Calculated properties

[r2SCAN+U+rVV10 and HSE06] MnC2O4·2H2O (C2/c): highest polar LO phonon frequency = 3577 cm^-1
[r²SCAN] BaS4O13 (C2/c): highest polar LO phonon frequency = 1440 cm^-1
[r²SCAN] NaBrO3 (P2_13): highest polar LO phonon frequency = 844 cm^-1
[r2SCAN and r2SCAN+rVV10] Re2O5(SO4)2 (Pba2): highest polar LO phonon frequency = 1405 cm^-1
[r²SCAN] Na2BO2(OH) (Pnma): highest polar LO phonon frequency = 2696 cm^-1
[r2SCAN and r2SCAN+rVV10] wurtzite MgTe: highest polar LO phonon frequency = 291 cm^-1; vs observed: MgTe (phase not stated): zone-centre LO phonon 292 cm⁻¹ (300 K, Raman spectroscopy)
[r2SCAN and r2SCAN+rVV10] C2H4Ba2F2O6S2 (P2_1/c): highest polar LO phonon frequency = 3140 cm^-1
[r2SCAN and r2SCAN+rVV10] weissbergite (TlSbS2) (P-1): highest polar LO phonon frequency = 350 cm^-1
[r²SCAN] half-Heusler ZrNiSn (F-43m): highest polar LO phonon frequency = 256 cm^-1
[r²SCAN] GaN: highest polar LO phonon frequency = 739 cm^-1; vs observed: zone-centre LO phonon 91.2 meV
[r2SCAN+U and HSE06] Sr4LaMn5O13 (Pm): highest polar LO phonon frequency = 768 cm^-1
[r²SCAN] Cd2Sb2O7 (Fd-3m): highest polar LO phonon frequency = 785 cm^-1
[r²SCAN] Sr2Zn(BO3)2 (C2/m): highest polar LO phonon frequency = 1387 cm^-1
[r2SCAN and r2SCAN+rVV10] AlAsS4 (I222): highest polar LO phonon frequency = 528 cm^-1
[r²SCAN] BiMg2GaO6 (R3): highest polar LO phonon frequency = 663 cm^-1
[r²SCAN] Lu2TiO5 (Pnma): highest polar LO phonon frequency = 889 cm^-1
[r2SCAN+rVV10 and PBEsol+U] MgMn3Te4 (P-4m2): highest polar LO phonon frequency = 296 cm^-1
[r2SCAN and r2SCAN+rVV10] LaAuTe2 (Pbcm): highest polar LO phonon frequency = 164 cm^-1
[r²SCAN] Ba3Sc2WO9 (P-3m1): highest polar LO phonon frequency = 772 cm^-1
[r2SCAN+U+rVV10 and HSE06] V2O3(OH)2 (C2/m): highest polar LO phonon frequency = 3189 cm^-1
[r2SCAN and r2SCAN+rVV10] TeS2 (C2): highest polar LO phonon frequency = 413 cm^-1
[r²SCAN] KZn2(HPO4)(PO4) (P-1): highest polar LO phonon frequency = 3102 cm^-1
[r2SCAN+U and HSE06] rhombohedral CoZrF6 (R-3): highest polar LO phonon frequency = 644 cm^-1
[r²SCAN] YWN3 (P21/m): highest polar LO phonon frequency = 964 cm^-1